Calculated properties

Task: estimate the rev-vdW-DF2 result for a two-dimensional crystal of monoclinic Hf2ZrSe6 [C2/m, no. 12] (1 layer).
Answer: formation enthalpy -1.30 eV per atom